With G0W0@ωB97X-D3(BJ)//ωB97X-D3(BJ), we obtain for gaseous Ti(NMe2) (name: (dimethylamido)titanium) (remark: not checked against measurements; a ground state's spin is unsure) a binding energy of occupied level 13, counted from the highest, with levels of like energy grouped of 26.7 eV.
Calculations on gaseous SiMe2I (name: iododimethylsilicon) with G0W0@ωB97X-D3(BJ)//ωB97X-D3(BJ) (remark: not checked against measurements) yield a binding energy of occupied level 13, counted from the highest, with levels of like energy grouped of 22.6 eV and a binding energy of occupied level 14, counted from the highest, with levels of like energy grouped of 23.1 eV.